Calculated properties

With r²SCAN, we obtain for ordered ThAs0.75P0.25 [Im-3m] a V/N of 23.9 Å^3/atom. Calculations on ZnSnO3 [C2/m] with SevenNet-0 (machine-learned potential) yield a B0 of 115 GPa. Calculations on Zr substituting for Ti (site 3 of 3) in Ti4Nb3Al9 [P4/mmm] (1 in 8) with r²SCAN yield a DOS within ~0.4 eV of EF of 0.575 states/eV per atom. Calculations on Li2Bi2Se3S [Imm2] with LDA yield an a of 5.605 Å, a lattice parameter b of 5.688 Å, a c of 11.24 Å, a calculated density of 6.497 g/cm³, an average nearest-neighbor distance ⟨dNN⟩ of 2.737 Å and a shortest nearest-neighbor distance of 2.653 Å. With PBEsol, we obtain for rock-salt lithium chloride an average high-frequency dielectric constant of 3.072, a long-wavelength refractive index n∞ averaged over polarisation directions of 1.753 and an extraordinary minus ordinary refractive index of 0.000. Experiment gives it an electronic permittivity of 2.79 (low temperature) and a refractive index of 1.66 (rocksalt, single crystal). With LDA, we obtain for ordered SnSe0.375S0.625 [Cm] a CBM effective mass of 0.21 mₑ. With PBEsol, we obtain for a sheet of MnPSe3 an a of 6.228 Å, an average nearest-neighbor distance ⟨dNN⟩ of 2.301 Å, a separation of the outermost nuclei along the surface normal of 3.324 Å and an average Se nearest-neighbor distance of 2.218 Å. With PBEsol, we obtain for NaLiTa2O6 [R3] an a of 5.345 Å and a c of 13.74 Å.